initially bare bixbyite In2O3(111), after adsorbing 6.8 HCl per nm² (1.78 nm² cell) was studied in r²SCAN+rVV10 (remark: a rebuilt layer, which a real surface needn't reach; from a provisional projection), where its mean ICOHP of the intact back bonds to In before the modification (lifted surface O bonded to 1 H of the added atoms) equals -4.16 eV and its mean ICOHP of the intact back bonds to In after the modification (lifted surface O bonded to 1 H of the added atoms) equals -3.83 eV.